Simulation summary

Compound  Symmetry  Case  Method  Remark  Result
Ta2AsP  Imm2  Nb substituting for Ta (next to 2 As and 4 P), 25% Nb  PBEsol  -  density of states within about 0.4 eV of the Fermi level 0.206 states/eV per atom
Al3Ni  No. 11  -  PW91  -  density of states within about 0.2 eV of the Fermi level 0.391 states/eV per atom
CoMo(101) slab  No. 123  t_film = 4.3 Å  AM05  -  work function 4.6 eV
AlSb(110) slab  No. 216  t_film = 13.1 Å  PBEsol  -  surface energy 0.6 J/m2
Mo2S7TeW2  No. 156  chlorine-on-sulfur substitution (site 5 of 7), 1 in every 21 substituted  PBEsol  -  theoretical gap between filled and empty levels 0.000 eV
Au2Cu  P-3m1  (0001) surface, 6.7 Å film  r²SCAN  doubtful: it includes the strain energy of another functional's geometry  surface energy 0.8 J/m2
α-MgH2  P42/mnm  (100) surface, 11.2 Å film  HSE06  -  theoretical smallest direct gap 4.675 eV
AgAl  No. 6  zinc-on-silver substitution (site 3 of 4), biaxial ε∥ = +1.5% on (001), 6.25% Zn  PBEsol  -  lattice constant a 5.660 Å; lattice constant b 2.981 Å; lattice constant c 7.836 Å; mean distance from the doped site to its 12 nearest neighbours 2.841 Å; change in volume per atom 0.484 %
BaCd2Sb2  -  (10-11)-oriented film, approximately 7 Å thick, indexed in the ordered unit cell, with Sr on the outermost Ba sites  AM05  -  theoretical smallest direct gap 0.795 eV
NiPd  No. 12  -  MACE-MPA-0 (machine-learned potential)  -  lowest optical phonon at the zone centre (negative if imaginary) 87.14 cm⁻¹
TaSnSe4  P2/m  sheet, 2 layers  PBE+D3(BJ)  -  density of states within about 0.2 eV of the Fermi level 0.399 states/eV per atom
δ-GaSe  No. 186  two-dimensional (2D) nanosheet, 2 ML  PBE+D3(BJ)  -  mean distance to the nearest neighbour 2.462 Å; height between the outermost atoms 12.76 Å; mean spacing of the layers 7.949 Å
FeNbO4  F222  -  PBE+U  -  largest spin moment on one atom 4.134 μB
PbSSeSn  -  two-dimensional (2D) nanosheet  WC  -  ionization potential 4.2 eV
IrCoSi4  R-3m  -  PBEsol  -  formation energy -0.6 eV/atom
C4SiSn3  No. 215  -  PET-OMat-S (machine-learned potential)  -  volume 15 Å³/atom